[DFT-PBEsol] tetragonal Ba₄Zr₂SnPbO₁₂ (I4/mmm, No. 139): energy of mixing from Ba2ZrSnO6 and Ba2ZrPbO6 in the P4/mmm structure = -1.399 meV/atom